monoclinic CoBa2O4 [P21/c] / r2SCAN+U / single-crystal elastic constant C44 33.2 GPa / single-crystal elastic constant C55 25.0 GPa / single-crystal elastic constant C66 35.8 GPa / single-crystal elastic constant C15 -13.5 GPa / single-crystal elastic constant C25 -4.2 GPa / single-crystal elastic constant C35 -1.3 GPa
olivine-type ZnEr2S4 / r2SCAN meta-GGA / single-crystal elastic constant C11 107 GPa / single-crystal elastic constant C12 52.3 GPa / single-crystal elastic constant C13 53.3 GPa / single-crystal elastic constant C22 115 GPa / single-crystal elastic constant C23 52.9 GPa / single-crystal elastic constant C33 129 GPa
aubertite (CuAl(SO4)2Cl·14H2O) / r2SCAN+rVV10 / single-crystal elastic constant C45 -0.3 GPa / single-crystal elastic constant C46 0.7 GPa / single-crystal elastic constant C56 1.3 GPa
trigonal SiH [P-3m1] / r2SCAN+rVV10 / single-crystal elastic constant C11 122 GPa / single-crystal elastic constant C12 31.7 GPa / single-crystal elastic constant C13 6.3 GPa / single-crystal elastic constant C33 12.3 GPa / single-crystal elastic constant C44 9.3 GPa / single-crystal elastic constant C14 -1.7 GPa
BaIn2(P2O7)2 [C2/c] / r2SCAN meta-GGA / single-crystal elastic constant C44 26.6 GPa / single-crystal elastic constant C55 55.2 GPa / single-crystal elastic constant C66 45.9 GPa / single-crystal elastic constant C15 3.2 GPa / single-crystal elastic constant C25 12.1 GPa / single-crystal elastic constant C35 13.3 GPa
triclinic C14H6Cl2CuN2O8 [P-1] / r2SCAN+rVV10 / single-crystal elastic constant C11 24.9 GPa / single-crystal elastic constant C12 11.6 GPa / single-crystal elastic constant C13 8.5 GPa / single-crystal elastic constant C22 23.1 GPa / single-crystal elastic constant C23 9.2 GPa / single-crystal elastic constant C33 36.0 GPa
tetragonal Mn2NpGe2 [I4/mmm] / r2SCAN meta-GGA / single-crystal elastic constant C11 143 GPa / single-crystal elastic constant C12 45.6 GPa / single-crystal elastic constant C13 50.1 GPa / single-crystal elastic constant C33 157 GPa / single-crystal elastic constant C44 70.7 GPa / single-crystal elastic constant C66 69.2 GPa
triclinic V3ZnO7 [P-1] / r2SCAN+U / single-crystal elastic constant C11 104 GPa / single-crystal elastic constant C12 85.8 GPa / single-crystal elastic constant C13 67.3 GPa / single-crystal elastic constant C22 177 GPa / single-crystal elastic constant C23 64.7 GPa / single-crystal elastic constant C33 195 GPa
orthorhombic In2MgY3 [Cmmm] / r2SCAN meta-GGA / single-crystal elastic constant C11 115 GPa / single-crystal elastic constant C12 6.4 GPa / single-crystal elastic constant C13 52.6 GPa / single-crystal elastic constant C22 118 GPa / single-crystal elastic constant C23 45.8 GPa / single-crystal elastic constant C33 74.4 GPa
C6H6CuN8O4 [P21/c] / r2SCAN+rVV10 / single-crystal elastic constant C11 26.0 GPa / single-crystal elastic constant C12 21.1 GPa / single-crystal elastic constant C13 18.3 GPa / single-crystal elastic constant C22 39.8 GPa / single-crystal elastic constant C23 17.3 GPa / single-crystal elastic constant C33 29.8 GPa
monoclinic Nb3LiO8 [Cm] / r2SCAN meta-GGA / single-crystal elastic constant C11 216 GPa / single-crystal elastic constant C12 112 GPa / single-crystal elastic constant C13 51.8 GPa / single-crystal elastic constant C22 302 GPa / single-crystal elastic constant C23 57.2 GPa / single-crystal elastic constant C33 196 GPa
orthorhombic Ga3YBaO7 [Cmm2] / r2SCAN meta-GGA / single-crystal elastic constant C44 18.8 GPa / single-crystal elastic constant C55 51.4 GPa / single-crystal elastic constant C66 39.1 GPa
orthorhombic SnCoFe2C [Cmmm] / r2SCAN meta-GGA / single-crystal elastic constant C11 321 GPa / single-crystal elastic constant C12 137 GPa / single-crystal elastic constant C13 99.0 GPa / single-crystal elastic constant C22 234 GPa / single-crystal elastic constant C23 108 GPa / single-crystal elastic constant C33 322 GPa
rhombohedral ZnTi2P3O12 [R-3c] / r2SCAN+U / single-crystal elastic constant C11 253 GPa / single-crystal elastic constant C12 118 GPa / single-crystal elastic constant C13 94.3 GPa / single-crystal elastic constant C33 199 GPa / single-crystal elastic constant C44 47.3 GPa / single-crystal elastic constant C14 -4.8 GPa
monoclinic Ce2BaRb3S6 [C2/m] / r2SCAN+rVV10 / single-crystal elastic constant C44 21.8 GPa / single-crystal elastic constant C55 21.7 GPa / single-crystal elastic constant C66 25.3 GPa / single-crystal elastic constant C15 -7.8 GPa / single-crystal elastic constant C25 8.7 GPa / single-crystal elastic constant C35 0.5 GPa
TaWTe4 [Cm] / r2SCAN+rVV10 / single-crystal elastic constant C11 48.9 GPa / single-crystal elastic constant C12 32.0 GPa / single-crystal elastic constant C13 31.3 GPa / single-crystal elastic constant C22 118 GPa / single-crystal elastic constant C23 40.2 GPa / single-crystal elastic constant C33 133 GPa